[rev-vdW-DF2] reaction Ru(Me-amd)2* + O* → Ru(CH3NC(CH3)NCH2)(Me-amd)* + OH* on Ru(10-11), Me-amd: N,N'-dimethylacetamidinate (remark: this method puts whole depositions too far uphill): reaction energy E_rxn, non-interacting separate adsorbates = 0.24 eV
[r²SCAN+rVV10//rev-vdW-DF2] the reaction Rh(acac)(cod)* → Rh(cyclo[CH2CH2CHCHCH2CHCHCH])(acac)* + H* on Rh(111) precovered with 2.5 CH3 per nm², 1.57 nm² cell, acac: acetylacetonate, cod: 1,5-cyclooctadiene (remark: the same calculation in rev-vdW-DF2 missed its lab check on clean surfaces' barriers; the layer rearranges into a higher form than its reference, and a lower one may exist; the search may have missed a lower arrangement of the layer; the slab's lower magnetic state isn't used): forward barrier E_a,fwd, referenced to the adsorbed reactant = 0.83 eV